Computed values

| Formula | Space group | Theory | avg. distance from Ag to its 2 NNs [angstrom] |
|---|---|---|---|
| monoclinic Ag2AuC6Na3 | No. 12 | HSE06 | 2.046 |